orthorhombic HAlO₂ (No. 31), (001) biaxial strain, ε = +1.5% by HSE06 hybrid DFT -> calculated minimum direct band gap 7.649 eV
AgCuIn2 (P-3m1) by PET-OMat-S (machine-learned potential) -> lowest zone-center optical phonon frequency (negative if imaginary) 87.81 cm-1